DFT results

Calculations on Sn replacing Si paired with a vacancy on the O sublattice in quartz (SiO₂) (space group P3₂21) (charge +2, atom: O with 1 Si at 1.63 Å and 1 Sn at 1.93 Å, 1.9 Å from the defect) with DFT-r2SCAN yield a Bader charge of O (ground state) of -1.36 e and a change in the Bader charge of O (from the perfect crystal) of 0.26 e.